{"compound": "the gas-phase dissociative electron attachment e⁻ + Mo(PhEt)2 → Mo(PhEt)⁻ + PhEt", "system": "PhEt: ethylbenzene", "method": "PBE0-D3(BJ)//ωB97X-D3(BJ)", "remark": "not checked against measurements", "thermodynamic threshold (T = 0 K) [eV]": 3.09}
{"compound": "gas-phase electron–InH2Cl collision process yielding the InHCl⁺ fragment ion, a neutral H atom and 2 free electrons", "method": "ωB97M-V//ωB97X-D3(BJ)", "remark": "not checked against measurements", "thermodynamic threshold (T = 0 K) [eV]": 10.31}
{"compound": "the gas-phase ion-pair formation e⁻ + MnI(CO) → MnI⁻ + CO⁺ + e⁻", "method": "r2SCAN-D4//ωB97X-D3(BJ)", "remark": "not checked against measurements", "thermodynamic threshold (T = 0 K) [eV]": 13.57}
{"compound": "gas-phase dissociative ionization e⁻ + GaH2Me → GaHMe + H⁺ + 2 e⁻", "method": "PBE0-D3(BJ)//ωB97X-D3(BJ)", "remark": "not checked against measurements", "thermodynamic threshold (T = 0 K) [eV]": 16.92}